crystal	functional	result
adsorbed CH2C(C)C(C)CH2 on Ru(10-15)	rev-vdW-DF2	net QTAIM charge on the adsorbate -1.35 e; Δφ on adsorption at 1.35 nm² per adsorbate -0.30 eV; ω_max of the adsorbate (harmonic) 3064 cm-1
adsorbed CHNH on Mo(111)	rev-vdW-DF2	net QTAIM charge on the adsorbate -1.19 e; Δφ on adsorption at 1.2 nm² per adsorbate -0.30 eV; ω_max of the adsorbate (harmonic) 3264 cm-1